Calculated properties

According to r2SCAN+rVV10, BaTeS₃ in P2₁/m, no. 11 has a magnetic moment of 0.0 μB/atom.
At the r2SCAN+rVV10 level, TaRb₃Te₄ in Pnma, no. 62 shows a magnetic moment of 0.0 μB/atom.
According to DFT-r2SCAN, AlGaZnCdSbAsS₂ in P2₁, no. 4 has a magnetic moment of 0.0 μB/atom.
At the DFT-r2SCAN level, LaCeN2 in R-3m (remark: the magnetic order is undecided) shows a magnetic moment of 0.0 μB/atom.